DFT results

In_n cluster (n = 4) adsorbed on a 1T-phase HfS₂ monolayer, lowest-energy structure lying parallel to the surface / r2SCAN+rVV10 / closest In···In contact within the cluster: 3.70 Å / distance to the nearest surface S atom: 2.79 Å / Q_Bader of the cluster: 2.55 e / Hirshfeld-partitioned net spin moment on the supported cluster: 0.0 μ_B / E_adh (vs. isolated cluster at its as-adsorbed geometry, positive if bound): 5.73 eV